shorted capacitor of wurtzite Al0.67Sc0.33N (0001) on Mo(110) and under Ti-ended TiN(111), 8 cation planes thick, ordered alloy with zigzag chains of the rarer cation, bcc Mo and rock-salt TiN strained to fit the film, abrupt single-domain model, at the top electrode / PBEsol on r²SCAN+rVV10 geometries (remark: the same calculation in r2SCAN+rVV10 missed its lab check; the top electrode is strained by up to 5.6%; includes any change in the interface's bonding) / electron barrier with polarization pointing away from the electrode minus that with it pointing toward the electrode -0.99 eV
short-circuited metal-insulator-metal stack (metal: Rh(111), insulator: wurtzite Ga0.67Sc0.33N(0001)), 8 cation layers thick, ordered alloy with minority cations in zigzag chains, fcc Rh strained to match the film, abrupt interfaces, single domain / LDA on r²SCAN+rVV10 geometries (remark: the same calculation in r2SCAN+rVV10 missed its lab check; includes any change in the interface's bonding) / electron barrier with polarization pointing away from the electrode minus that with it pointing toward the electrode -0.28 eV
a shorted capacitor of polar (Pca21) Hf0.5Zr0.5O2 (001) between Ta-ended TaN(111) electrodes, 8 cation planes thick, ordered alloy, rock-salt TaN strained to fit the film, abrupt single-domain model, polarization counted from cubic fluorite, with 1/2 N added for each outermost cation at its top interface, at the bottom electrode / PBEsol on r²SCAN+rVV10 geometries (remark: the same calculation in r2SCAN+rVV10 missed its lab check; an electrode reconstructed; includes any change in the interface's bonding) / electron barrier with polarization pointing away from the electrode minus that with it pointing toward the electrode -0.68 eV
shorted metal-ferroelectric-metal structure of Pca2_1 ZrO2(001) with Mo(110) as top and bottom electrodes, 8 cation planes thick, bcc Mo strained to fit the film, abrupt single-domain model, polarization counted from cubic fluorite, with 1 O removed for each outermost cation at its top interface, at the bottom electrode / LDA on r²SCAN+rVV10 geometries (remark: the same calculation in r2SCAN+rVV10 missed its lab check; a band edge may be pinned at the Fermi level; includes any change in the interface's bonding) / electron barrier with polarization pointing away from the electrode minus that with it pointing toward the electrode -0.09 eV
shorted capacitor of wurtzite Al0.67Sc0.33N (0001) on Pt(111) and under Ti(0001), 8 cation planes thick, ordered alloy with zigzag chains of the rarer cation, fcc Pt and hcp Ti strained to fit the film, single domain, at the top electrode / TASK on r²SCAN+rVV10 geometries (remark: the same calculation in r2SCAN+rVV10 missed its lab check; an electrode reconstructed; an interface reacted; includes any change in the interface's bonding) / electron barrier with polarization pointing away from the electrode minus that with it pointing toward the electrode 0.20 eV
shorted Hf0.5Zr0.5O2 FeCAP (Pca21 phase, (001) orientation) with RuAl(110) on both sides, 8 cation planes thick, ordered alloy, CsCl-type RuAl strained to fit the film, abrupt single-domain model, polarization counted from cubic fluorite, with 1 O added for each outermost cation at its top interface, at the top electrode / PBEsol with a finer k-mesh on r²SCAN+rVV10 geometries (remark: the same calculation in r2SCAN+rVV10 missed its lab check; an electrode reconstructed; includes any change in the interface's bonding) / electron barrier with polarization pointing away from the electrode minus that with it pointing toward the electrode 0.12 eV
a shorted capacitor of polar (Pca21) Hf0.5Zr0.5O2 (001) between Mo(110) electrodes, 8 cation planes thick, ordered alloy, bcc Mo strained to fit the film, abrupt single-domain model, polarization counted from cubic fluorite, with 1 O added for each outermost cation at its top interface, at the bottom electrode / RPBE on r²SCAN+rVV10 geometries (remark: the same calculation in r2SCAN+rVV10 missed its lab check; includes any change in the interface's bonding) / electron barrier with polarization pointing away from the electrode minus that with it pointing toward the electrode 0.08 eV
a shorted capacitor of polar (Pca21) Hf0.5Zr0.5O2 (111) between Rh(111) electrodes, 6 cation planes thick, ordered alloy, fcc Rh strained to fit the film, abrupt single-domain model, polarization counted from cubic fluorite, with 1/2 O removed and 1/2 F added for each outermost cation at its top interface, at the top electrode / PBEsol on r²SCAN+rVV10 geometries (remark: the same calculation in r2SCAN+rVV10 missed its lab check; includes any change in the interface's bonding) / electron barrier with polarization pointing away from the electrode minus that with it pointing toward the electrode -0.22 eV